{"formula": "calcium nitride fluoride (Ca2NF)", "sg": "P-3m1, no. 164", "xc": "GW (G0W0@PBEsol)", "calculated smallest direct gap [eV]": 2.496}
{"formula": "SnCsIBr2", "sg": "P4/mmm, no. 123", "case": "uniaxially strained by -1% along [110]", "xc": "DFT (PBEsol)", "V/N [Å³/atom]": 41}